DFT results

The bound He–vacancy pair, with the vacancy on the Mo site, in Mo3Al (Pm-3n, No. 223) (He coordinated by 10 Mo and 4 Al) was studied in r²SCAN, where its shortest He-Mo distance equals 2.41 Å, its shortest He-Al distance equals 2.72 Å and its distance of He from the nearest ideal Mo site (a vacated one) equals 0.00 Å.